DFT results

## Pt2SeS3 in P-3m1
HSE06+D3(BJ) results
remark: doubtful: it includes the strain energy of another functional's geometry
ΔE_mix vs. P-3m1 PtSe2 and P-3m1 PtS2: 5.225 meV per atom